[r2SCAN] O2Si (No. 136), cleavage on the (100) plane, rutile structure, cleaved between atomic layers 0.47 Å apart, both surfaces O-terminated (remark: on a k-mesh that may miss the band edges): calculated energy gap E_g with the separation across the cleavage plane rigidly increased by 0.15 Å = 6.35 eV, calculated energy gap E_g with the separation across the cleavage plane rigidly increased by 0.3 Å = 6.12 eV, calculated energy gap E_g with the separation across the cleavage plane rigidly increased by 0.45 Å = 5.85 eV, calculated energy gap E_g with the separation across the cleavage plane rigidly increased by 0.6 Å = 5.57 eV, calculated energy gap E_g with the separation across the cleavage plane rigidly increased by 0.8 Å = 5.23 eV, calculated energy gap E_g with the separation across the cleavage plane rigidly increased by 1.05 Å = 4.87 eV
[RPBE//rev-vdW-DF2] reaction SiH3SiH2* → SiH3* + SiH2* on Ni-terminated δ-Ni2Si(100) (axes b < a < c) precovered with 13.4 Si per nm², in-plane cell area 1.05 nm² (remark: the surface itself rearranges): activation energy from the adsorbed reactant = 1.49 eV, reverse activation barrier from the separately adsorbed products = 1.86 eV
[r2SCAN] wurtzite GaN (P63mc), B on Ga's site next to Cd on Ga's site, charge -1, C1 symmetry, local vibrational mode: the 6th highest of 7, in a phonon gap (remark: its lab check passed, but had no case like this): harm. freq. = 463 cm⁻¹, harmonic LVM frequency for ¹⁰B instead of ¹¹B at the defect B site = 468 cm⁻¹
[PBEsol on rescaled r²SCAN geometries] Al3Pt2 (No. 164), free-standing 1.48 nm thick (01-12) film, thickness of 21 atomic planes (remark: not checked against measurements): excess energy with respect to bulk at 0 K = 0.230 eV per atom, excess energy per unit nominal surface area at 0 K = 1.72 J/m^2
[r²SCAN+rVV10] amorphous HfF4, ligand transfer F* + SiCl3(CH3) → Cl* + SiFCl2(CH3), which hands Cl to a top Hf atom (originally bonded to 6 F), 1.39 nm² cell (remark: one site of one small amorphous model): Cl-Hf separation at the saddle point (bond formed in the reaction) = 2.50 angstrom, Si-F separation at the saddle point (bond formed in the reaction) = 1.89 angstrom, Si-Cl separation at the saddle point (bond broken in the reaction) = 2.45 angstrom, F-Hf separation at the saddle point (bond broken in the reaction) = 2.07 angstrom, ν_imag of the transition state (lower bound) = 90 cm⁻¹
[PBE0-D3(BJ)//ωB97X-D3(BJ)] gas-phase Co(CH2CHCH2)(CO)3···Al(C2H5)3 adduct formed prior to ligand exchange to Co(C2H5)(CO)3 and Al(CH2CHCH2)(C2H5)2, singlet state (remark: not checked against measurements): relative enthalpy ΔH at 298 K (isolated reactants taken as zero) = -26.3 kJ mol⁻¹
[HSE06 on r²SCAN geometries] a-GaZnO (Ga:Zn = 1:1), Zn atom (with a share of the trapped electrons; neighbours O at 1.85 and 2.33 Å; nearest metal Ga at 2.40 Å; 2.17 Å from the defect) at an O vacancy holding one H (charge -1; as H on metal; the missing O was bonded to 2 Ga and 1 Zn; nearest metals Ga at 1.7 Å, Ga at 2.0 Å, Zn at 2.2 Å, Ga at 3.6 Å and Ga at 3.6 Å) (remark: such values missed their lab check; a learned potential made the glass; metals trap two of the electrons): ⁶⁷Zn quadrupolar coupling constant C_Q = -56.6 MHz, quadrupolar asymmetry parameter η_Q = 0.39
[r2SCAN] Mo3Si (No. 223), iron diffusing by the vacancy mechanism, substitutional on the Mo site, paired with V_Mo (remark: not checked against measurements): vacancy–solute binding energy, positive for attraction = 0.10 eV
[DD-RSH-CAM] Al2AsSb (No. 115), tin replacing aluminum, alloy with ordered site occupancies (remark: this method missed its lab check): highest thermodynamically stable charge state = 1 e, lowest value of q among the stable charge states = 0.00 e
[CCSD(T)//ωB97X-D3(BJ)] gas-phase reaction SnCl3F + HF → SnCl2F2 + HCl (remark: the same calculation in ωB97M-V missed its lab check on activation energies; its basis overbinds saddles with such heavy atoms, so the barrier is probably too low): activation enthalpy at 298 K relative to the separated reactants on the singlet surface = 59.8 kJ mol⁻¹
[r²SCAN+rVV10//rev-vdW-DF2] surface reaction N2H4(ads) → 2 NH2(ads) on Mo(110) with CH2CHCHCH2 preadsorbed at a coverage of 1.8 nm⁻², in-plane cell area 1.12 nm² (remark: not checked against measurements; the layer has a lower arrangement that the search missed): energy change of the surface reaction, each species adsorbed on its own = -3.30 eV
[r²SCAN+rVV10] cerium-doped Hf0.5Zr0.5O2 in the polar Pca2_1 phase, Ce on 12.5% of cation sites, (111) thin film, +2% epitaxial strain, one Hf14Zr14Ce4O64 SQS supercell, lowest unconstrained path found for ferroelectric switching of 32 f.u. (remark: not checked against measurements): ferroelectric switching energy barrier = 19.3 meV per formula unit
[r²SCAN+rVV10] clean Rh(111), band of the O-H stretch of OH bonded to three Rh (one mode per cell) at the reacting site after the step H2O → OH* + H* (H2O dissociates at a bond to H), in-plane cell area of 1.0 nm² (remark: not checked against measurements; the product may have lower forms): infrared band strength per cell for out-of-plane polarisation = 49 km/mol
[rev-vdW-DF2] subsurface interstitial H under the Si-terminated MnP-type RhSi(011) surface, axes b < a < c, the most weakly bound atom of an adsorbed layer of 10.1 H atoms/nm² (8 per cell), with the others left on the surface, most stable site 2.15 to 4.3 Å deep: max. host atom displacement (combined effect of all H in the cell) = 0.29 angstrom, substrate distortion energy E_dist per cell from all hydrogen atoms combined = 0.96 eV
[rev-vdW-DF2 on r²SCAN+rVV10 geometries] Si46N32C26H28 model of a-SiCN:H at 21 at% H, reaction Si-C + H2 → Si-H + H-C of one molecule with one Si-C bond, one site selected for low TS energy, d(Si–C) = 2.03 Å, attacked Si with 2 N and 2 C neighbors, leaving C with 4 Si, ∠Si–C–Si = 112°, 121°, 131° from the attacked bond (remark: barely checked against measurements; the glass is a bond-switching model; other bonds change too; this glass's gap and easiest reactions may be those of defects; probably about 0.2 eV too low, to judge by coupled cluster on molecules): ΔE‡ (relative to the separated gas molecule and glass) = 1.49 eV, reaction barrier measured from the molecule's most stable state beside the bond = 1.40 eV
[binary-encounter-Bethe (BEB) theory on Hartree-Fock orbitals with an ωB97M-V threshold] gaseous CoCp(chd), name: (1,3-cyclohexadiene)(cyclopentadienyl)cobalt (remark: not checked against measurements; its ionization threshold is unsure): σ_max (total electron-impact ionization) = 27.2 Å², peak position of the electron-impact ionization cross section = 82 eV